r2SCAN meta-GGA predicts that ordered Ge0.5Sn0.25Si0.25O2 (Pmmm) has a maximum distance from O to its first-shell neighbors of 2.010 Å.
HSE06 hybrid DFT predicts that CsNa2OSe3Ta (Cm) (under 3 GPa pressure) has a maximum distance from O to its first-shell neighbors of 1.780 Å and a ΔV/V0 of -13.38 %.
HSE06 hybrid DFT gives Ca3WO6 (P21/c) (at 4.5 GPa) a maximum distance from O to its first-shell neighbors of 1.923 Å and a ΔV/V0 of -3.189 %.
r2SCAN meta-GGA gives Ca2Nb2O7 (C2/m) (+1% biaxial strain in the (001) plane) a maximum distance from O to its first-shell neighbors of 1.922 Å and an ε⊥ (normal to the (001) plane) of -1.237 %.